Calculated properties

## Cu7Ga (Fm-3m)
r²SCAN results
density: 9.09 g/cm³
energy above competing phases: 3 meV/atom
cohesive energy: 3.81 eV/atom
states at Fermi level: 0.24 per eV per atom

## RuSb$_{2}$Te (P$\bar{1}$)
HSE results
calculated least direct gap: 0.58 eV
experiment: RuSb2Te (skutterudite, Im-3): band gap 1.2 eV